## Re2PCl13 (space group P21/m)
r²SCAN+rVV10 results
electrons per atom (filled shells, Re 5d): 5.0
band centre from the valence band top (filled shells, Re 5d): -3.32 eV
electrons per atom (filled shells, P 3p): 1.6
band centre from the valence band top (filled shells, P 3p): -7.82 eV
electrons per atom (filled shells, Cl 3p): 5.2
band centre from the valence band top (filled shells, Cl 3p): -3.43 eV

## tetragonal MnFeAs (space group P4/nmm, tetragonal)
r2SCAN results
electrons per atom (filled shells, As 4p): 4.2
band centre from the Fermi level (filled shells, As 4p): -4.76 eV

## orthorhombic Sm₂TiO₅
r2SCAN results
electrons per atom (filled shells, Sm 5d): 1.2
band centre from the valence band top (filled shells, Sm 5d): -2.30 eV
electrons per atom (filled shells, Ti 3d): 2.0
band centre from the valence band top (filled shells, Ti 3d): -2.87 eV
electrons per atom (filled shells, O 2p): 4.9
band centre from the valence band top (filled shells, O 2p): -1.81 eV

## ZnSnF₄ (space group P1̄, triclinic)
r2SCAN results
electrons per atom (filled shells, F 2p): 5.7
band centre from the valence band top (filled shells, F 2p): -4.21 eV

## WOs₃ (space group P6₃/mmc, hexagonal)
r2SCAN results
electrons per atom (filled shells, W 5d): 4.9
band centre from the Fermi level (filled shells, W 5d): -3.13 eV
electrons per atom (filled shells, Os 5d): 6.9
band centre from the Fermi level (filled shells, Os 5d): -3.35 eV

## GdAgTl (space group P-6m2)
r2SCAN results
electrons per atom (filled shells, Tl 6s): 1.4
band centre from the Fermi level (filled shells, Tl 6s): -6.99 eV
electrons per atom (filled shells, Tl 6p): 2.5
band centre from the Fermi level (filled shells, Tl 6p): -2.03 eV

## Th₂OsSi₃ (space group Fmmm, orthorhombic)
r2SCAN results
electrons per atom (filled shells, Th 6d): 2.8
band centre from the Fermi level (filled shells, Th 6d): -2.71 eV
electrons per atom (filled shells, Th 5f): 0.5
band centre from the Fermi level (filled shells, Th 5f): -1.76 eV
electrons per atom (filled shells, Os 5d): 7.2
band centre from the Fermi level (filled shells, Os 5d): -2.43 eV

## MgMnV(PO4)2F2 (space group P1)
r²SCAN+U results
electrons per atom (filled shells, O 2p): 5.1
band centre from the valence band top (filled shells, O 2p): -4.51 eV
electrons per atom (filled shells, F 2p): 5.6
band centre from the valence band top (filled shells, F 2p): -5.47 eV

## ordered Sr₁.₅Ca₀.₅Pd (space group C2/m, monoclinic)
r²SCAN+rVV10 results
electrons per atom (filled shells, Pd 4d): 9.7
band centre from the Fermi level (filled shells, Pd 4d): -2.80 eV

## Ca3MgFe2(CO3)6 (space group P-1)
r²SCAN+U results
electrons per atom (filled shells, Fe 3d): 6.2
band centre from the valence band top (filled shells, Fe 3d): -3.19 eV
electrons per atom (filled shells, C 2p): 1.4
band centre from the valence band top (filled shells, C 2p): -7.63 eV
electrons per atom (filled shells, O 2p): 4.9
band centre from the valence band top (filled shells, O 2p): -4.78 eV

## Y₄SnSb₂ (space group I4̄2d, tetragonal)
r²SCAN+rVV10 results
electrons per atom (filled shells, Sb 5s): 1.5
band centre from the Fermi level (filled shells, Sb 5s): -9.90 eV
electrons per atom (filled shells, Sb 5p): 3.8
band centre from the Fermi level (filled shells, Sb 5p): -3.12 eV

## NdRh2Ge2 (space group I4/mmm)
r2SCAN results
electrons per atom (filled shells, Nd 5d): 2.1
band centre from the Fermi level (filled shells, Nd 5d): -2.77 eV
electrons per atom (filled shells, Rh 4d): 8.3
band centre from the Fermi level (filled shells, Rh 4d): -3.09 eV
electrons per atom (filled shells, Ge 4s): 1.3
band centre from the Fermi level (filled shells, Ge 4s): -9.55 eV